Calculated properties

| crystal | space group | case | theory | remark | calculated widest gap near the Fermi level [eV] | calculated gap between filled and empty levels [eV] |
|---|---|---|---|---|---|---|
| uranyl fluoride | - | H on the F site in a sheet, 1 in every 14 substituted | HISS | - | 5.606 | 5.606 |
| Zn6S3SeTe2 | Cm, monoclinic | - | TASK | - | 2.272 | 2.272 |
| Sr2CuO2At | R-3m, rhombohedral | Ni on the Cu site, 1 in every 4 substituted | r2SCAN meta-GGA | doubtful: the run may have ended in a false, metastable or unconverged electronic or spin state | 1.303 | 0.000 |
| Ag3SbTe4 | Pmn2_1, orthorhombic | Sn on the Sb site, 1 in every 4 substituted | BEEF-vdW | - | 0.468 | 0.000 |